DFT results

Formula & Symmetry & System & Method & Calculated E_g [eV] \\
\hline
CrRu3 & Pm-3m & +1.6% uniaxial strain along [001] & r²SCAN & 0.00 \\
Ca7Bi3O2 & I4/mmm, #139 & (001) biaxial strain, ε = +1.6% & DFT-LDA & 0.00 \\
C3H7NO2 & P-1, #2 & at 1 GPa & r2SCAN+D3(BJ) & 6.38 \\
Sc2RuRhCo4C2 & I4/mmm, #139 & - & PBEsol+DMFT & 0.00 \\